Computed values

scandium gallium sulfide (ScGaS$_3$), 2D sheet, two monolayers stacked with a 180° twist, sulfur above deeper-lying sulfur | PBE+D3(BJ) | a: 3.692 Å | mean nearest-neighbor separation: 2.340 Å | geometric thickness (center to center of the outermost atoms): 14.99 Å | distance between the centres of the two layers: 8.957 Å
orthorhombic Ge$_4$Si$_2$SnTi in P222$_1$, m/n superlattice, m = 2, n = 2 | DFT (LDA) | DOS within ~0.4 eV of E$_F$: 0.394 states/eV per atom
trigonal BGaP$_2$ in P3m1 | GW (G0W0@PBEsol) | calculated band gap E$_g$: 0.99 eV
cubic Cl$_6$TeTl$_2$ in Fm$\bar{3}$m | DFT-PBE | calculated band gap E$_g$: 2.24 eV
tetragonal GeHfO$_8$SiSn in I$\bar{4}$, m/n superlattice, m = 1, n = 1 | GW (G0W0@PBE) | calculated band gap E$_g$: 4.49 eV
SSeW, 2D sheet, 180°-twisted bilayer, S-on-Se stacking | DFT-PBE (remark: doubtful) | electron affinity (EA): 3.22 eV
Sb2TaNbC4 in P3m1, 2 + 2 superlattice | vdW-DF2 (remark: doubtful: it includes the strain energy of another functional's geometry) | enthalpy of formation: 0.54 eV per atom
tetragonal lithium orthothiophosphate in I$\bar{4}$2m | PET-OMAD-S (machine-learned potential) | mean atomic volume: 19.1 Å3/atom